DFT results

Ga$_3$AsBi$_2$ (space group Cm, monoclinic), neutral $\mathrm{Vac_{Ga}}$ (next to 2 As and 2 Bi), 30-atom cell, chemical potentials of the pure elements by PBEsol => E$_{form}$ 1.60 eV
CsTlClI (space group P4mm, tetragonal), (110) surface plane, 3.5 Å thick film by LDA => electron affinity (EA) 2.30 eV